{"formula": "Hf2ZrScNb4", "sg": "Cm", "xc": "r2SCAN", "electronic density of states near the Fermi level (within about 0.4 eV) [states/eV per atom]": 1.286, "total energy with respect to the Cmm2 configuration with 0% unlike-atom pairs [meV atom⁻¹]": 2.638}
{"formula": "La₂YBiO₄Te₂", "sg": "No. 38", "xc": "MS-PBEl", "hole eff. mass (directional harmonic avg.) [m_0]": 0.508}
{"formula": "HfZrCo2Zn2", "sg": "Amm2", "xc": "PET-OMat-S (machine-learned potential)", "G_Hill [GPa]": 58.84, "VRH Young's modulus [GPa]": 154.6, "isotropic Poisson ratio (VRH)": 0.313, "longitudinal sound velocity vl (polycrystalline) [km/s]": 4.802, "isotropic aggregate VS [km/s]": 2.504, "θD^el [K]": 336.1}
{"formula": "HfSnSe4", "sg": "P-1", "xc": "optB88-vdW", "electronic density of states near the Fermi level (within about 0.4 eV) [states/eV per atom]": 0.314}
{"formula": "Ti5CrN6", "sg": "C2/m", "xc": "r2SCAN", "remark": "not the ground state", "electronic density of states near the Fermi level (within about 0.4 eV) [states/eV per atom]": 0.386, "spin polarization P close to the Fermi level [%]": 3.24, "highest spin magnetic moment among all atomic sites [μ_B]": 2.454}
{"formula": "Na₄MgSi₂Se₆", "sg": "No. 5", "case": "-2% [100] uniaxial strain", "xc": "LAK", "me* [m_0]": 0.83}
{"formula": "AlAsSSe₃", "sg": "No. 1", "xc": "PBEsol", "calculated Eg (direct) [eV]": 0.960}
{"formula": "Cd₄Se₃Te", "sg": "No. 8", "case": "under biaxial strain of +2.4% in the (100) plane", "xc": "HSE06@PBE", "calculated bandgap energy [eV]": 1.11}